Computed values

Compound & Theory & Remark & Result & expt. \\
\hline
WN on α-Ga2O3(0001) & r2SCAN with HSE06 band edges & this method failed its lab check & electron barrier 1.24 eV; hole barrier 3.38 eV & - \\
half-Heusler LiAlGe (110)/hexagonal BN (0001) heterojunction & r2SCAN+rVV10 with HSE06 band edges & - & valence offset (film less substrate) 3.13 eV; conduction offset (film less substrate) -2.06 eV & - \\
monoclinic MgV$_{2}$O$_{6}$ (10$\bar{1}$)/tetragonal ZrO$_{2}$ (001) heterojunction & r2SCAN+rVV10 with HSE06 band edges & - & valence offset (film less substrate) 0.06 eV; conduction offset (film less substrate) -1.65 eV & - \\
tetragonal InGaAs$_{2}$ (001) [zincblende (100)]/tetragonal MgSiAs$_{2}$ (001) heterojunction, fit 2 & r2SCAN+rVV10 & not checked against measurements & valence offset (film less substrate) 0.46 eV; conduction offset (film less substrate) -0.75 eV & - \\
VPd2 on GaP(110) & r2SCAN with HSE06 band edges & this method failed its lab check & electron barrier 1.46 eV; hole barrier 0.77 eV & - \\
P-4m2 InGaP2(112) [zincblende (110)] on P-4m2 Si3Ge(112) [diamond structure (110)] & r2SCAN+rVV10 with dielectric-dependent hybrid r2SCAN band edges & not checked against measurements & valence offset (film less substrate) -0.54 eV; conduction offset (film less substrate) 0.56 eV & - \\
GaAs/Al0.5Ga0.5As0.875P0.125 on GaAs(001) & HSE06 with spin–orbit coupling & - & electron barrier from the first layer into the second 0.291 eV; hole barrier from the first layer into the second 0.333 eV; calculated first layer's gap 1.304 eV; calculated second layer's gap 1.928 eV & - \\
Cu (001) on ZnWO$_{4}$ (010) & r2SCAN+rVV10 & this method failed a lab check: a work of adhesion's change between two substrates & work of separation 0.96 J/m²; work of adhesion (at most twice the metal's surface energy) 0.96 J/m²; contact angle 122 degrees & - \\
cubic AlP (110)/rhombohedral CsICl$_{2}$ (01$\bar{1}$2) heterojunction & r2SCAN+rVV10 with HSE06 band edges & - & valence offset (film less substrate) 0.08 eV; conduction offset (film less substrate) -0.86 eV & - \\
cubic YH$_{2}$ (111) deposited on antifluorite Rh$_{2}$P (110) & r2SCAN+rVV10 & - & work of separation 2.41 J/m²; shortest distance across 1.71 Å; contact potential -1.98 eV & - \\
HfGe in contact with diamond (110) & r2SCAN with HSE06 band edges & this method failed its lab check & electron barrier 4.36 eV; hole barrier 0.94 eV & - \\
largely disordered RhTi on amorphous HfO2 & r²SCAN & a learned potential made the glass & work function of the parted electrode 3.659 eV; unrelaxed work of separation 3.948 J/m² & - \\
NbSi$_{2}$ in contact with O-terminated diamond (111) & r2SCAN with HSE06 band edges & this method failed its lab check & electron barrier 2.81 eV; hole barrier 2.48 eV & - \\
orthorhombic CuSbS$_{2}$ (001)/rhombohedral RbLuSe$_{2}$ (10$\bar{1}$4) heterojunction & r2SCAN+rVV10 with HSE06 band edges & - & valence offset (film less substrate) -0.72 eV; conduction offset (film less substrate) -1.73 eV & - \\
amorphous Ho2O3 on Ge7Sn & r2SCAN with hybrid band edges & a learned potential made the glass; this method failed its lab check; 4f levels left out & electron barrier 2.734 eV; hole barrier 2.49 eV & - \\
TiSi$_{2}$ in contact with O-terminated diamond (001) & r2SCAN with HSE06 band edges & this method failed its lab check & electron barrier 3.05 eV; hole barrier 2.25 eV & - \\
Ag (001) on 4H-type SiC (11$\bar{2}$0) & r2SCAN+rVV10 with HSE06 band edges & - & electron barrier 1.66 eV & Ag on SiC (6H): Schottky barrier for electrons = 1.45 eV (single crystal, n-type, terraced surface) \\
CuTa/amorphous ZrO$_{2}$ & r2SCAN with HSE06 band edges & a learned potential made the glass; doubtful & hole barrier 3.936 eV & - \\
WC-type MoP (0001) deposited on 6H SiC (0001)B & r2SCAN+rVV10 & - & shortest distance across 2.31 Å; interface dipole -0.79 eV & - \\
F-43m BeTe(110) on I-42d CdSiAs2(110) & r2SCAN+rVV10 with HSE06 band edges & not checked against measurements & valence offset (film less substrate) -0.15 eV; conduction offset (film less substrate) 0.78 eV & - \\
cubic Li$_{2}$S (111)/triclinic Bi$_{4}$O$_{7}$ (010) heterojunction & r2SCAN+rVV10 with HSE06 band edges & - & valence offset (film less substrate) 0.38 eV; conduction offset (film less substrate) 2.61 eV & - \\
P63/mmc Ru(0001) on Pnma Sr3GeO(100) & r2SCAN+rVV10 & this method failed a lab check: work of separation & work of separation 1.76 J/m² & - \\
ZrNi$_{2}$Si$_{2}$ in contact with 4H-SiC (000$\bar{1}$) & r2SCAN with HSE06 band edges & this method failed its lab check & electron barrier 2.00 eV; hole barrier 1.13 eV & - \\
LaPt/amorphous HfO$_{2}$ & r2SCAN with HSE06 band edges & a learned potential made the glass; doubtful & hole barrier 4.499 eV & - \\